First-principles data

hybrid DFT (HSE06) gives hexagonal Gd3O (P6_322) a theoretical energy gap of 0.00 eV.
hybrid DFT (HSE06) gives tetragonal SnZn3Co4 (I4/mmm) a theoretical energy gap of 0.00 eV.
HISS gives Ta2Nb3Ti2 (R-3m) a theoretical energy gap of 0.00 eV.
HSE12 gives a sheet of NbSe2Cl2 (+2% uniaxial strain in its plane, at right angles to a shortest lattice vector) a theoretical energy gap of 2.40 eV.